Computed values

Task: estimate the r²SCAN result for a slab cut parallel to the (001) plane of LaSn (about 13 Å thick).
Answer: electron work function 3.03 eV

Task: estimate the mBEEF result for a (110) film of Ti2MoAl (about 14 Å thick, with W for the outermost Ti).
Answer: electron work function 5.03 eV